DFT results

InMnGaF6 in P312, trigonal
functional: PBEsol
lowest optical phonon frequency at Γ (imaginary shown as negative): 55.22 cm^-1

D024 TiPt3 in P6_3/mmc, hexagonal, point defect Bi_Pt (site 1 of 2), 1 in every 24 substituted
functional: MACE-MPA-0 (machine-learned potential)
substitution energy: 2.26 eV

Ti2WAl in Fm-3m, cubic, (110) facet, film thickness 4.5 Å
functional: HSE06
theoretical band gap: 0.00 eV

Al8C3N4 in R-3m, rhombohedral, point defect F_N (site 2 of 2), 1 in every 12 substituted
functional: PET-MAD-S 1.6 (machine-learned potential)
substitution energy: 0.60 eV

Al8PAs6Sb in Pmm2, Te substituting for Sb, 1 in 4
functional: LDA
remark: doubtful: it includes the strain energy of another functional's geometry
substitution energy: 0.18 eV

NiAg2Cu4 in I4mm, tetragonal
functional: HISS
electronic density of states near the Fermi level (within about 0.4 eV): 0.223 states/eV per atom

Mg2ScTi3S8 in R-3m, neutral Ti vacancy, 28-atom cell
functional: r2SCAN
average outward breathing displacement of the defect's nearest neighbours: 0.034 Å
maximum displacement of a host atom from its unrelaxed position: 0.146 Å

Ta2W3, (001)-oriented film, slab thickness ca. 8 Å, Miller indices {100} in the underlying cubic lattice, Mo substitution at the outermost W positions
functional: r2SCAN
electronic density of states near the Fermi level (within about 0.2 eV): 1.429 states/eV per atom

Ti2ZnAl3 in P6_3/mmc, hexagonal
functional: HSE06
electronic density of states near the Fermi level (within about 0.4 eV): 0.450 states/eV per atom

CrTaC2 in R-3m, rhombohedral
functional: HSE06
electronic density of states near the Fermi level (within about 0.4 eV): 0.179 states/eV per atom
spin polarization near E_F: 18.70 %
max. atomic spin moment m_s: 2.608 μB

BaZrN2, (100)-oriented film, around 10 angstroms thick, outermost barium swapped out for strontium
functional: vdW-DF3-opt2
ionization energy: 3.17 eV

Hf2Co2Zn, (010)-oriented film, ≈10-Å-thick layer with the outermost Co substituted by Fe, indices in the ordered crystal's lattice basis
functional: PBEsol
net magnetization: 0.18 μ_B/atom

Ti6Ir7Al16 in Fm-3m, neutral Al-on-Ti antisite, 29-atom cell
functional: r2SCAN
electronic density of states near the Fermi level (within about 0.4 eV): 0.457 states/eV per atom

Zr2Sn, (100)-oriented film, thickness: approx. 8 Å
functional: WC
electronic density of states near the Fermi level (within about 0.2 eV): 1.296 states/eV per atom

HfZrCoAs in P2_1/m, monoclinic
functional: r2SCAN
electronic density of states near the Fermi level (within about 0.2 eV): 0.641 states/eV per atom

Hf2AlN MAX phase in P6_3/mmc, hexagonal
functional: r2SCAN
electronic density of states near the Fermi level (within about 0.4 eV): 0.327 states/eV per atom